Simulation summary

At the PBE+D3(BJ) level, a sheet of skippenite (Bi2Se2Te) in R-3m (2 layers) shows a cleavage energy Ecl of 0.43 J/m2.
According to DFT-LDA, GeS2Sn in P2_1/m, no. 11 has a calculated minimum direct band gap of 0.984 eV.
At the GGA-PBE level, AlAuGa in F-43m, no. 216 shows a lowest optical-branch frequency at the BZ center (negative for an imaginary mode) of 153.2 1/cm.
According to GGA-PBEsol, a neutral vacancy on the Sb sublattice in ClSbSr2 in P3m1, no. 156 (36 atoms/cell) has a total spin magnetic moment of the cell of 0.999 Bohr magnetons and a maximum atom-resolved spin moment of 0.018 Bohr magnetons.
According to GGA-PBEsol, Si on the Ga site in CuAu-type As2GaIn (1 out of 8) (remark: doubtful) has an energy of substitution of 1.19 eV.
According to HSE, a neutral Al-on-Y antisite defect (site 1 of 2) in AlN4ScY2 in P2/m, no. 10 (32 atoms/cell) has a calculated widest DOS gap near the Fermi level EF of 1.612 eV and a calculated E_LUMO − E_HOMO of 1.612 eV.
At the HSE level, a two-dimensional (2D) nanosheet of HfSTe shows a calculated Eg of 0.32 eV.
At the GGA-PBE level, Fe on the Ni site (next to 4 Pt and 6 Si) in Ge3Ni4Pt4Si5 in Pm, no. 6 (1 out of 8) shows a density of electronic states g(E) within roughly 0.4 eV on either side of the Fermi level of 0.280 states/eV per atom.
At the optB88-vdW level, the (100) surface of hafnium titanate in I-4m2, no. 119 (t_film = 3.9 Å) shows a CBM depth below vacuum of 3.81 eV.
At the GGA-PBE level, GaO6Y3 in R3, no. 146 (remark: doubtful) shows a directional harmonic mean hole mass ⟨1/mh*⟩⁻¹ of 2.730 m_0.
According to revPBE, the (110) surface of GeMoSi in I4mm, no. 107 (t_film = 11.6 Å) has a workfunction of 4.18 eV.
At the GGA-PBE level, O7Sc2SiTi in Cm, no. 8 shows a volume of 12.6 Å³/atom.
At the PET-OMat-S (machine-learned potential) level, Cu2InSb in P-6m2, no. 187 shows a volume of 19.1 Å³/atom.
At the optB88-vdW level, Br on the Se site (site 2 of 4) in Hf3Se8W in Pmm2, no. 25 (1 out of 16) (remark: doubtful: it includes the strain energy of another functional's geometry) shows an energy of substitution of -0.68 eV.
According to DFT-LDA, Al5As10Ga2In3 in Pm, no. 6 has a volume of 23.7 Å³/atom.
At the GGA-PBE level, Ni2PdPtRu2Si3 in Amm2, no. 38 shows a density of electronic states g(E) within roughly 0.4 eV on either side of the Fermi level of 0.584 states/eV per atom.
According to r²SCAN, the (100) surface of MoN2Ti2V in Imm2, no. 44 (t_film = 8.0 Å) has a density of electronic states g(E) within roughly 0.2 eV on either side of the Fermi level of 0.810 states/eV per atom.
At the GGA-PBEsol level, a neutral Sb vacancy (next to 6 Te) in a sheet of GeSb2Se2Te2 (28-atom cell) (remark: doubtful) shows a workfunction of 5.59 eV.
According to PBE+D3(BJ), a sheet of 2H-TaS2 in P63/mmc (2 layers) has a cleavage energy Ecl of 0.59 J/m2.
At the rev-vdW-DF2 level, a sheet of GeBi2Te4 in R-3m (1 layer) shows a cleavage energy Ecl of 0.30 J/m2.
According to PET-OMat-S (machine-learned potential), FeCoPd in I4mm (remark: doubtful: it relaxed to a cell whose proportions differ from the given one's by over 8%) has a lowest optical-branch frequency at the BZ center (negative for an imaginary mode) of 141.2 1/cm.
According to revPBE, Cl on the S site in MgSSe2Sn2 in P-3m1, no. 164 (1 out of 4) (remark: doubtful: it includes the strain energy of another functional's geometry) has an energy of substitution of 0.26 eV.
At the DFT-LDA level, a neutral Ge-on-Si antisite defect (site 2 of 10) in Ge2Si5 in Cm, no. 8 (42-site supercell, μ_Ge at the Ge-rich limit) (remark: doubtful: it includes the strain energy of another functional's geometry) shows an energy of formation of 0.01 eV.
At the GGA-PBEsol level, the (010) surface of marcasite-type copper diselenide (t_film = 9.2 Å) shows a density of electronic states g(E) within roughly 0.2 eV on either side of the Fermi level of 0.478 states/eV per atom.
According to GGA-PBEsol, HfN6Ti4V in P3m1, no. 156 has a density of electronic states g(E) within roughly 0.4 eV on either side of the Fermi level of 0.476 states/eV per atom.
According to r²SCAN, Li2OS in P6_3mc, no. 186 has an effective mass of electrons of 0.59 m_0.
At the DFT-LDA level, Mn on the Fe site (next to 4 Co and 4 Ni) in Co4Fe5Ni in Cmmm, no. 65 (with 10% manganese) shows a density of electronic states g(E) within roughly 0.4 eV on either side of the Fermi level of 0.989 states/eV per atom, a degree of spin polarisation around EF of -55.53 %, a total spin magnetic moment of the cell of 42.05 Bohr magnetons and a maximum atom-resolved spin moment of 2.907 Bohr magnetons.
According to r²SCAN+D3(BJ), AsHg3ISSe3 in P6_3mc, no. 186 has a volume of 28.3 Å³/atom.
At the DFT-LDA level, neutral C at an interstitial site in MoN2W in P3m1, no. 156 (36 atoms/cell) shows a largest displacement of a host atom of 1.102 Å.
According to GGA-PBEsol, a neutral As self-interstitial in AlAsB2Sb2 in P3m1, no. 156 (24-atom cell, μi = μi(pure element)) has an energy of formation of 3.18 eV.
At the DFT-LDA level, N on the O site (site 1 of 4) in CdO6Sn5 in Pmm2, no. 25 (1 out of 12) shows a density of electronic states g(E) within roughly 0.4 eV on either side of the Fermi level of 0.123 states/eV per atom.
At the optB88-vdW level, the (111) surface of antifluorite Mg2Sn in Fm-3m (7.8 Å film) shows a CBM depth below vacuum of 2.80 eV.